Calculated properties

Formula  Method  Remark  Reaction energy with each species adsorbed separately [eV]
dissociation of adsorbed CHOH into COH* and H* on Si-terminated t-MoSi2(112) (tetragonal)  rev-vdW-DF2  not checked against measurements; the surface itself rearranges  -0.01
elementary step CH2C* → CH2* + C* on HfN(100) with mixed Hf/N termination  RPBE//rev-vdW-DF2  not checked against measurements; the program warned about an electronic state  0.71